Calculated properties

Formula, Symmetry, Functional, Result
monoclinic Ba3Sn2P4, P21/c, r2SCAN+rVV10, "band centre from the valence band top (filled shells, P 3p) -1.61 eV"
monoclinic K2SbCl5, P21/c, r2SCAN+rVV10, "band centre from the valence band top (filled shells, Cl 3p) -1.82 eV"
BiMnSn2Te5, P21, r2SCAN+rVV10, "band centre from the valence band top (filled shells, Sn 5s) -6.17 eV; electrons per atom (filled shells, Sn 5p) 2.0; electrons per atom (filled shells, Te 5s) 1.8; band centre from the valence band top (filled shells, Te 5s) -11.08 eV; electrons per atom (filled shells, Te 5p) 4.4; band centre from the valence band top (filled shells, Te 5p) -2.56 eV"
monoclinic PbTe, Cm, r2SCAN+rVV10, "band centre from the valence band top (filled shells, Te 5p) -1.91 eV"
rhombohedral Tl2MnSnCl6, R-3, r2SCAN+U+rVV10, "band centre from the valence band top (filled shells, Sn 5s) -4.71 eV; electrons per atom (filled shells, Sn 5p) 1.3; electrons per atom (filled shells, Cl 3p) 5.5; band centre from the valence band top (filled shells, Cl 3p) -2.89 eV"
monoclinic Cs3RbNp2Te6, C2/m, r2SCAN+rVV10, "band centre from the valence band top (filled shells, Np 5f) -1.08 eV; electrons per atom (filled shells, Te 5s) 1.7; band centre from the valence band top (filled shells, Te 5s) -9.94 eV; electrons per atom (filled shells, Te 5p) 4.7; band centre from the valence band top (filled shells, Te 5p) -1.37 eV"
orthorhombic Cs2CoTiS4, Fddd, r2SCAN+rVV10, "band centre from the valence band top (filled shells, S 3p) -1.92 eV"
TlAlThS4, P21/m, r2SCAN+rVV10, "band centre from the valence band top (filled shells, Th 5f) -1.56 eV; electrons per atom (filled shells, S 3p) 4.6; band centre from the valence band top (filled shells, S 3p) -2.00 eV"
orthorhombic TlFeI3, Pnma, r2SCAN+U+rVV10, "band centre from the valence band top (filled shells, I 5p) -1.86 eV"
orthorhombic Y2CuScTe5, Cmc21, r2SCAN+rVV10, "band centre from the valence band top (filled shells, Te 5s) -11.53 eV; electrons per atom (filled shells, Te 5p) 4.6; band centre from the valence band top (filled shells, Te 5p) -3.15 eV"
monoclinic Rb2WBr4Cl2, C2/m, r2SCAN+U+rVV10, "band centre from the valence band top (filled shells, Cl 3p) -2.77 eV"
tetragonal Cs2CeS2Cl2, I4/mmm, r2SCAN+rVV10, "band centre from the valence band top (filled shells, S 3p) -1.65 eV; electrons per atom (filled shells, Cl 3p) 5.6; band centre from the valence band top (filled shells, Cl 3p) -3.08 eV"
triclinic RbTlZn2Cl8, P-1, r2SCAN+rVV10, "band centre from the valence band top (filled shells, Zn 3d) -5.02 eV; electrons per atom (filled shells, Cl 3p) 5.6; band centre from the valence band top (filled shells, Cl 3p) -1.38 eV"
monoclinic CsAcHgS3, P21/m, r2SCAN+rVV10, "band centre from the valence band top (filled shells, Ac 5f) -1.95 eV; electrons per atom (filled shells, S 3p) 4.9; band centre from the valence band top (filled shells, S 3p) -1.12 eV"
ZrTe2Br5, C2/m, r2SCAN+rVV10, "band centre from the valence band top (filled shells, Br 4p) -1.88 eV"
orthorhombic BaAgScSe3, Pnma, r2SCAN+rVV10, "band centre from the valence band top (filled shells, Se 4p) -2.54 eV"